Simulation summary

HSE06 hybrid DFT gives the V$_{\mathrm{Hf}}$-W$_{\mathrm{Hf}}$ associate in HfZrO$_{4}$ (hafnium zirconate) in Pc (polar orthorhombic phase, Hf and Zr in alternate (001) planes, charge -1, spin 1/2, about C1 symmetry, nucleus: W with 7 O at 1.74 to 2.30 Å, part of the defect, 3.67 Å from the atom with the most spin) (remark: transition-metal guests' couplings missed their lab check; this charge is never the stable one; the PAW potential made test molecules' isotropic parts too large; the isotropic part lacks core polarization; in a test radical the isotropic part was over 25% off the all-electron value) a tungsten-183 principal hyperfine parameter of least magnitude of -0.03 MHz, a principal ¹⁸³W hyperfine coupling constant (second largest in magnitude) of 0.09 MHz and an A(¹⁸³W) principal value (largest in magnitude) of 0.13 MHz.